First-principles data

An O atom (bonded to 1 In, 1 Ga and 2 Zn at 1.91 to 2.13 Å) in amorphous InGaZnO4 cooled from the melt at 3 K/ps (defect-free, quenched sample 1) was studied in LAK on r2SCAN geometries (remark: such values missed their lab check; a learned potential made the glass), where its electric quadrupole coupling constant C_Q of the O-17 nucleus equals -2.83 MHz. Within a collision-limit estimate on r2SCAN-D4//PBE0-D3(BJ), the gas-phase reaction AlCl2(dmp) → AlCl2 + dmp (dmp: 3-dimethylaminopropyl) (remark: not checked against measurements) is found to have an upper-bound log10 k(p→∞) at 200 °C, with k in s⁻¹ of -26.7, an upper-bound log10 k(p→∞) at 300 °C, with k in s⁻¹ of -18.4 and an upper-bound log10 k(p→∞) at 400 °C, with k in s⁻¹ of -12.5. The reaction PH* → P* + H* (decomposition of an adsorbed fragment; the group's H moves to a surface Si atom that is two bonds from its site) bridging the two atoms of one dimer (Si and Si) on otherwise clean Si0.5Ge0.5(001)-(2×1) strained to the Si lattice constant (−2.0%) (2.36 nm² cell) was studied in transition-state theory on r2SCAN+rVV10 (remark: this method missed its lab check on barriers; one random arrangement of the alloy; the path was followed in a higher electronic state), where its log10 k (k in s⁻¹) at 400 °C equals 6.0, its log10 k (k in s⁻¹) at 600 °C equals 7.6, its log10 k (k in s⁻¹) at 800 °C equals 8.6 and its log10 k (k in s⁻¹) at 1000 °C equals 9.3. Within DFT-r2SCAN, an O atom (bonded to 2 In and 1 Ga; 3.40 Å from the defect) at interstitial H (charge -1; as H on metal; nearest metals In at 1.7 Å, In at 3.1 Å, In at 3.2 Å, Ga at 3.4 Å and Ga at 3.5 Å) in a-In–Ga–Zn–O with cation ratio In:Ga:Zn = 2:2:1 (remark: not checked against measurements; a learned potential made the glass; usually not the lowest form at this charge; includes a lasting rearrangement of the glass; without the cell's charged background, about 0.2 eV higher per unit of positive charge; with the core hole its sign may differ) is found to have an initial-state O 1s binding energy relative to the average for oxygen in the defect-free film of 0.29 eV and an initial-state O 1s core-level shift (CLS) from the same atom's binding energy in the pristine structure of 0.03 eV. Cl-atom loss on electron ionization of gaseous ZrFCl (products: ZrF⁺ + Cl + 2 e⁻) was studied in PBE0-D3(BJ)//ωB97X-D3(BJ) (remark: not checked against measurements), where its thermodynamic energy threshold E_thr at 0 K equals 11.94 eV. OH⁻-mediated Si–N bond breaking in the Si(OH)3-NH2 cluster model of silicon nitride in water (4 further explicit waters, etchant at 1 mol/L, associative path) was studied in ωB97M-V/SMD//B3LYP-D4 (remark: this method missed its lab check), where its Gibbs free energy of the fourth transition state (Si-N bond cleavage) relative to the separated reactants at 25 °C equals -10.6 kJ mol⁻¹ and its ΔG(separated reactants → product complex) at 25 °C equals -51.8 kJ mol⁻¹. the gas-phase abstraction AlF3 + SiH3 → AlF2 + SiH3F was studied in PW6B95-D3(BJ)//ωB97X-D3(BJ) (remark: the same calculation in ωB97M-V missed its lab check on activation energies; the saddle lies below the separated products), where its activation enthalpy ΔH‡ at 298 K for the doublet pathway from isolated reactants equals 0.2 kJ mol⁻¹. the reaction SiI(CH3)2* → Si(CH3)2* + I* on Cu(111) was studied in rev-vdW-DF2 (remark: not checked against measurements; an adsorbate has partly split), where its ΔE of reaction with adsorbates at infinite separation equals -0.08 eV.